ScPd7 in Fm-3m was studied in r2SCAN, where its magnetic moment per atom equals 0.0 μ_B/atom.

Within r2SCAN with independent particles and HSE06's gap, C7H2N2S2F3 in P-1 (gap: HSE06, wavelength: 589, thickness: 500) is found to have an α(589 nm) of 0.31 per μm, a theoretical maximum solar cell efficiency for a film 500 nm thick of 14.3 % and an ε∞ (IPA) of 4.27.

Al17O21N3 in P1 was studied in diffusion Monte Carlo on cohesion (with LDA's fixed nodes), where its DMC atomization energy per atom equals 6.28 eV/atom.

The (013) surface plane of MoCoSi in Pnma was studied in r2SCAN, where its vacuum work function equals 4.5 eV.

Within r2SCAN, Cu6MgO8 in Fm-3m is found to have a compression modulus of 148 GPa.

Ba2SiSe4 in P21/m was studied in AMSET (on r2SCAN's bands), where its μe in the photovoltaic cell equals 9.1 cm2/V·s and its hole mobility (μh) of the cell's absorber equals 8.4 cm2/V·s.

Within r2SCAN, tetragonal W5Si3 is found to have a shear modulus of 137 GPa and a tensile modulus of 354 GPa.

Within r2SCAN, GdMgNi4 in F-43m is found to have a largest local moment of 7.10 μB, a μ_0M_s of 0.88 T, a modulus of the electron spin polarization P(EF) of 53 % and a lowest energy among non-FM spin configurations, referenced to FM of 20 meV per magnetic atom.